Computed values

When Zr3TlC2 (space group P6_3/mmc, No. 194) is calculated with DFT (r2SCAN), the density is 8.31 g/cm³, the energy above competing phases is -15 meV/atom, the cohesive energy is 6.60 eV/atom and the states at Fermi level is 0.26 per eV per atom. When Cs2MnF5 (space group P4/mmm, No. 123) is calculated with r2SCAN+U, the density is 3.97 g/cm³ and the energy above competing phases is -28 meV/atom.